First-principles data

When Si on N's site with added H near the interface of Si3N4 on the polar faces of GaN (in the GaN, 3.9 Å away from interface 1 with Si3N4, gallium face (0001)) is calculated with HISS (remark: one site in one model; shallow levels aren't counted; includes a wider rearrangement of the stack; its depth differs with its charge), the equilibrium trap charge state with the Fermi level at Ev of GaN is 4 e and the q(EF = E_CBM), GaN is 0.00 e.